Computed values

hcp Rh in P63/mmc, (0001) surface plane, thickness t = 10.8 Å by PBEsol → mean nearest-neighbor separation 2.648 Å, separation of the film's two opposite outermost atomic planes 8.600 Å, minimum atomic pair distance r_min 2.643 Å
Nb5Te4 in I4/m, neutral tellurium monovacancy (V_Te), periodic cell with 27 atoms by PBEsol → mean radial shift ⟨Δr⟩ of the defect's first neighbours (negative if inward) -0.037 Å, maximum host-atom displacement 0.136 Å
TiSn3S4Te4 in R3m by PBE+rVV10L → calculated band-gap energy 0.00 eV
ordered Ga0.5Al0.5As0.5Sb0.5 in R3m by r2SCAN (remark: doubtful) → electron band mass 0.22 mₑ
Ge2CO2 in I-4m2, isolated sheet, 2L by PBE0@PBE → conduction band minimum below the vacuum level 5.01 eV
Co3Cu3Cd2N2 in P-4m2, Mn substituting for Cu (site 2 of 2), 8.33% Mn by PBE → electronic density of states near the Fermi level (within about 0.4 eV) 0.597 states/eV per atom, spin polarization near the Fermi level -42.70 %, total spin moment ms of the cell 12.36 μ_B
Ga5AlAs6 in P3m1, neutral gallium monovacancy (V_Ga) (site 2 of 5), periodic cell with 36 atoms by LDA (remark: doubtful: the moment doesn't fit the electron count, so bands are partly filled on this k-mesh) → total spin moment ms of the cell 1.639 μ_B, maximum local spin moment 0.279 μ_B
Mo3WS8 in Imm2 by HSE06@PBE → calculated largest energy gap near the Fermi level 1.394 eV, calculated occupied-unoccupied gap 1.394 eV
ScInGeSiO7 in P1 by SevenNet-l3i5 (machine-learned potential) → vt (polycrystal) 3.480 km s⁻¹, Debye characteristic temperature from elastic data 498.7 K
GeSi2N4 in Pm by PET-OMAD-S (machine-learned potential) → formation energy per atom -0.88 eV/atom
Cd6SeSTe4 in Cm by LAK (remark: doubtful: it includes the strain energy of another functional's geometry) → ΔH_mix relative to Cd3STe2 (Cm) and Cd3SeTe2 (Cm) 0.133 meV per atom
TiPtSi in F-43m, (1 1 0) surface plane, thickness t = 8.3 Å by revPBE (remark: doubtful: it includes the strain energy of another functional's geometry) → surface energy per unit area 1.94 J/m^2
YSc2InN4 in I-4m2, carbon-for-nitrogen substitution (C_N) (next to 2 In, 3 Sc and 1 Y), 1/16 substitution by PBE → calculated largest energy gap near the Fermi level 0.394 eV, calculated occupied-unoccupied gap 0.000 eV
Ge4SnSiN8 in Pm by PBE → D_calc 5.041 g/cc, mean nearest-neighbor separation 1.836 Å, cell length a 8.061 Å, cell length b 3.133 Å, lattice parameter c 8.178 Å, cell angle beta (conventional cell) 118.8 degrees
AgTiGe, (10-10) slab, ~12 Å thick, indexed on the ordered crystal's axes, outermost Ag replaced by Pd by PBEsol → work function 3.83 eV
alpha-SnO, antimony-for-tin substitution (Sb_Sn), 1/16 substitution by rev-vdW-DF2 → electronic density of states near the Fermi level (within about 0.4 eV) 0.083 states/eV per atom
w-BN in P63mc, neutral hydrogen interstitial defect (H_i), periodic cell with 36 atoms by PBE → total spin moment ms of the cell 1 μ_B, maximum local spin moment 0.342 μ_B
SrPb2Sn3O6, isolated sheet by BLYP (remark: doubtful: the cell and its end members may not have kept one structure) → alloy formation energy referenced to the corresponding PbSnO2 and SrSnO2 sheets -16.23 meV per atom
cubic ZrN, (0 0 1) surface plane, thickness t = 18.2 Å by PBEsol → mean nearest-neighbor separation 2.243 Å, separation of the film's two opposite outermost atomic planes 16.07 Å, minimum atomic pair distance r_min 2.152 Å
FeCo3 in Pm-3m by r2SCAN → atomic volume 11.0 Å³/atom
Mo3Ag2 in C2/m, (100) surface, 20.4 Å film by r2SCAN → electronic density of states near the Fermi level (within about 0.2 eV) 0.647 states/eV per atom
MnCoNi2B2 in Fmm2 by MACE-MPA-0 (machine-learned potential) → K0 196 GPa
LaYC2I2 in Cm, isolated sheet, 1-layer slab by PBE+D3(BJ) → energy of cleavage 0.26 J/m^2
ZrSnTe4 in P-3m1, bismuth-for-tin substitution (Bi_Sn), 1/4 substitution by r2SCAN (remark: doubtful: it includes the strain energy of another functional's geometry) → ΔE_sub 0.41 eV
CrWCN in Pmm2 by r2SCAN+rVV10 (remark: doubtful: it includes the strain energy of another functional's geometry) → formation energy per atom -0.29 eV/atom
ordered Hf0.5Zr0.5TaTe4 in P2/m by PET-OMat-S (machine-learned potential) (remark: doubtful: it includes the strain energy of another functional's geometry) → formation energy per atom -0.55 eV/atom
BiSbS3 in R3m, isolated sheet, 3L by r2SCAN+rVV10 → calculated lowest direct bandgap 0.662 eV
rock-salt SnSe in Fm-3m, cadmium-for-tin substitution (Cd_Sn), 1/16 substitution by PBEsol → cell length a 5.931 Å, doped-site bond distance d_avg, averaged over the 6 nearest neighbours 2.890 Å, ΔV_atom/V_atom -0.773 %
ordered Sc0.5In0.5N in P3m1, (11-20) surface plane, thickness t = 7.1 Å by PBEsol → mean nearest-neighbor separation 2.053 Å, separation of the film's two opposite outermost atomic planes 5.447 Å, minimum atomic pair distance r_min 2.005 Å
VSi2, (0001) slab, roughly 8 Å in thickness, outermost V sites occupied by Nb by LDA → electronic density of states near the Fermi level (within about 0.2 eV) 0.771 states/eV per atom
LiMoC2 in R-3m, (11-20) surface plane, thickness t = 6.1 Å by r2SCAN → work function 4.60 eV
TiV4Si3 in I4/mcm, (1 0 1) surface plane, thickness t = 10.6 Å by PET-OMAD-S (machine-learned potential) → surface energy per unit area 2.32 J/m^2